crystal & system & method & remark & Ir 4f7/2 binding energy (referenced to the Fermi level, calibrated to one measured line) [eV] & iridium 4f7/2 core-electron binding energy shift (ΔCEBE) from the same level in the substrate [eV] \\
\hline
pristine iridium (111) substrate & surface Ir atom (bonded to 9 Ir, and to Ta of the adsorbate; 0.1 Å above the adsorbate-free surface's top heavy atom) beside intact adsorbed Ta(NtBu)(NEt2)3, adsorbed at an areal density of 0.63/nm² & PBEsol ΔSCF on r2SCAN+rVV10 geometries & its lab check passed, but had no case like this & 60.44 & -0.37 \\